First-principles data

r2SCAN+D3(BJ) run on Zr₄InSiC₂ [P6̄m2] finished: formation energy per atom = -0.88 eV per atom
PBEsol run on ordered InSe₀.₅S₀.₅ [P2/m] finished: directionally averaged hole effective mass (harmonic mean) = 0.288 m₀, VRH shear modulus G = 19.81 GPa, polycrystalline Young's modulus (Hill) = 49.41 GPa, isotropic Poisson ratio (VRH) = 0.247, aggregate compressional wave velocity VP = 3.187 km/s